Calculated properties

According to DFT-r2SCAN, the (114) facet of Sc₃Zn₅ in I4/mmm (Sc₂Zn₃ termination above ScZn₂) has a tensile surface stress averaged over directions of 1.4 N/m.